Computed values

HSE06 on r2SCAN geometries gives an In atom (bonded to 6 O at 2.06 to 2.27 Å) in amorphous In-Zn oxide (In:Zn = 1:5) (defect-free, quenched sample 1) (remark: such values missed their lab check, which had only other elements; a learned potential made the glass) a quadrupole coupling C_Q of ¹¹⁵In of -197 MHz.
r2SCAN meta-GGA predicts that a defect pair of a Ti-for-Hf substitution and interstitial H in zircon-type HfSiO4 (charge +1, C1 symmetry, local vibrational mode: the highest of 4, mainly a stretch of O-H) (remark: the neighbours' giving way would lower it by roughly 3%) has an anharmonic fundamental wavenumber (along this mode alone) of 3132 cm-1, an anharmonic first-overtone wavenumber of 6003 cm-1, an anharmonic fundamental wavenumber (with D in place of H) of 2328 cm-1, an anharmonic H/D wavenumber ratio of 1.345 and an anharmonic change of the wavenumber (from the harmonic one) of -7.0 %.
CCSD(T)//ωB97X-D3(BJ) predicts that the gas-phase dissociative electron attachment e⁻ + SiHBr2I → SiHBr2 + I⁻ (remark: not checked against measurements) has a thermochemical threshold energy at 0 K of 0.08 eV.
r2SCAN+rVV10 gives a superlattice built from repeated rutile TiO2/SiO2 (100) bilayers (3 cation layers alternating with 3, no applied stress, P2/m space group) (remark: not checked against measurements) a mean bond length of Ti of 1.928 Å, a shortest bond of Ti of 1.888 Å, an effective coordination number of Ti of 5.9, a largest displacement of Ti from its ideal site of 0.22 Å, a mean bond length of Si of 1.806 Å and a shortest bond of Si of 1.783 Å.
transition-state theory on optB88-vdW//r2SCAN+rVV10 predicts that the reaction O-H* + HfCpCl3 → O-Hf(C5H5)Cl2* + HCl (HfCpCl3 = trichloro(cyclopentadienyl)hafnium) on amorphous Ta2O5 surface bearing 4.7 OH groups per nm² (cell footprint 1.27 nm², gas pressure set to 10 Pa) (remark: r2SCAN+rVV10 missed its lab check on sticking probabilities; includes a surface proton's move; one patch of a glass that a learned potential made; other bonds change too; the slab has a lower form; with estimated vibrations) has a Arrhenius activation energy of the reaction from the adsorbed state (250 °C) of 0.71 eV and a log10 of the rate constant of the reaction from the adsorbed state in s⁻¹ (250 °C) of 5.8.
ωB97M-V//ωB97X-D3(BJ) gives gaseous ZrCp (name: (cyclopentadienyl)zirconium) (remark: the doublet is spin-contaminated, so the true gap may differ much; a ground state's spin is unsure) an electronic energy of the doublet relative to the quartet of 0.07 eV.
r2SCAN+rVV10 on rescaled rev-vdW-DF2 geometries gives Al in place of one Ti atom 1.3 Å below the Si-terminated C49-TiSi2(021) surface (axes a < c < b, Al relaxes off the site) (remark: the same calculation in rev-vdW-DF2 missed its lab check on pure metals; the real surface would probably be partly covered by its own adatoms; reference state: metastable, as a structure with a displaced host atom lies lower) a segregation energy (from the like site 4.5 Å deep, negative if this site is favored) of -1.17 eV.
r2SCAN+rVV10 gives an O atom (bonded to H and C, and to Ru of the surface) of intact adsorbed EtCOOH on clean (110) surface of RuAl (surface coverage 1.00 nm⁻²) a bond length O-H of 0.97 Å, a bond length O-C of 1.45 Å, a bond length O-Ru (to the surface) of 2.22 Å and a height above the adsorbate-free surface's top heavy atom of 2.1 Å.
optB88-vdW//rev-vdW-DF2 predicts that the reaction CCN* → CN* + C* on Al/Ir-terminated IrAl(110) (remark: not checked against measurements) has a reaction energy (each species adsorbed separately) of 0.05 eV.
r2SCAN meta-GGA gives an O atom (bonded to 2 Ga and 1 Zn at 1.84 to 1.92 Å) in melt-quenched amorphous InGaZnO4 (quench rate 270 K/ps) (quenched structure 7, no defects) (remark: such values missed their lab check; a learned potential made the glass; the sign means little, as η is near 1) a quadrupole coupling C_Q of ¹⁷O of 4.44 MHz and a field-gradient asymmetry η of 0.91.
PBE0-D3(BJ)/SMD//B3LYP-D4 gives the aqueous cleavage of the Si-O bond of SiF3-OSi(CH3)3 (a cluster model of a silylated oxide or low-k film) by HF (3 extra explicit H2O, [etchant] = 1 M, associative pathway) (remark: this method missed its lab check) a Gibbs energy barrier at 25 °C (largest rise from the reactants or any minimum reached first) of 49.2 kJ/mol and a log10 of the Eyring rate per bond in s⁻¹ (25 °C, 1 mol/L of etchant) of 4.2.
HSE06 hybrid DFT predicts that the O self-interstitial in α-Al2O3 (charge +2, spin 1, about C1 symmetry, nucleus: O with 1 O at 1.33 Å and 3 Al at 1.88 to 2.18 Å, 1.33 Å from the atom with the most spin) (remark: a lower, rearranged state exists; the ground state is unsure) has an isotropic ¹⁷O hyperfine coupling a of -13.2 MHz, an axial ¹⁷O hyperfine coupling b (A∥ = a + 2b) of -20.3 MHz, a quadrupole coupling eQVzz/h of ¹⁷O of -15.2 MHz, a field-gradient asymmetry η of 0.30, a net spin on the atom (in its Voronoi cell) of 0.254 electrons and a net s spin on the atom (in its PAW sphere) of 0.004 electrons.
r2SCAN meta-GGA gives an O atom (bonded to 1 In and 2 Ga; to 2 In and 1 Ga without the defect; 3.11 Å from the defect) at an O vacancy holding one H (charge +1; as H on metal; the missing O was bonded to 1 In, 2 Ga and 1 Zn; nearest metals Ga at 2.0 Å, Ga at 2.2 Å, Zn at 2.2 Å, In at 2.6 Å and Ga at 2.9 Å) in a-In–Ga–Zn–O with cation ratio In:Ga:Zn = 2:3:1 (remark: such values missed their lab check; a learned potential made the glass; includes a lasting rearrangement of the glass) a quadrupole coupling C_Q of ¹⁷O of 4.85 MHz and a field-gradient asymmetry η of 0.42.
B3LYP-D4/C-PCM gives the first transition state in the aqueous cleavage of the Si-Cl bond of Si(SiH3)3-Cl (a cluster model of silicon after a halogen's etch) by water (helped by H3PO4) (3 further explicit waters, etchant at 1 mol/L, associative path; at this point: Si-O forms) a Si-Cl distance (bond to the leaving group) of 2.280 Å, a magnitude of the imaginary frequency of 48 cm-1, a Si-O distance (forming bond) of 2.320 Å and an angle between the forming bond and the bond to the leaving group of 176 degrees.
CCSD(T)//ωB97X-D3(BJ) predicts that the gas-phase dissociative ionization e⁻ + Si2H5Cl → SiH3SiHCl + H⁺ + 2 e⁻ (parent molecule: chlorodisilane) (remark: not checked against measurements) has a thermochemical threshold energy at 0 K of 17.37 eV.
HSE06 ΔSCF on r2SCAN geometries predicts that a defect pair of a F-for-O substitution and an O-site vacancy in B4 ZnO (charge +1, atom: O with 4 Zn at 1.93 to 2.00 Å, 3.1 Å from the defect) (remark: such values missed their lab check) has a core-level O 1s binding-energy shift (relative to the perfect crystal) of 0.46 eV.